First-principles data

At the MS1 level, AsNO [P32] shows a volume of 13.5 Å³ per atom.
At the HISS+SOC level, HgZn₃Se₄ [Amm2, No. 38] shows a theoretical band gap of 1.74 eV.
According to DFT-LDA, TiCoAl [I4mm, No. 107] (under uniaxial strain of -0.5% in the [001] direction) has a volume of 12.8 Å³ per atom.
According to HSE, BaIn₂PbCl₆ [R3, No. 146] (remark: without LO-TO splitting) has a top optical phonon of 221 cm⁻¹.